Computed values

A neutral Ti vacancy in La2TiO5 (Pnma) (Ti-rich) was studied in r²SCAN, where its defect formation enthalpy ΔHf equals 13.5 eV.
A neutral missing W atom (VW) in WCoP (Pnma, #62) (W-rich regime) was studied in r²SCAN, where its defect formation enthalpy ΔHf equals -0.1 eV.
Within r²SCAN+U, a neutral missing F atom (VF) in CaFeF5 (P2_1/c, #14) (4e site (0.39, 0.6, 0.81), under F-rich conditions) is found to have a defect formation enthalpy ΔHf of 3.9 eV.
Within r²SCAN, a neutral Ti vacancy in Ti6Ge5 (Ibam) (site 8g at 0 0.31 0.25, Ti-rich) is found to have a defect formation enthalpy ΔHf of 2.1 eV.
Within r²SCAN, a neutral missing La atom (VLa) in LaY3O6 (Ia-3, #206) (La-rich regime) is found to have a defect formation enthalpy ΔHf of 13.7 eV.
A neutral missing N atom (VN) in SrN (C2/m, #12) (4i, frac. coords. 0.25 0 0.75, μ_N at the N-rich limit) was studied in r²SCAN, where its defect formation enthalpy ΔHf equals 1.4 eV.
A neutral missing As atom (VAs) in PtAs2 (Pa-3, #205) (As-rich regime) was studied in r²SCAN, where its defect formation enthalpy ΔHf equals 3.5 eV.
A neutral missing Be atom (VBe) in BeZnGe2As4 (I-4, #82) (Be-rich regime) was studied in r²SCAN, where its defect formation enthalpy ΔHf equals 2.2 eV.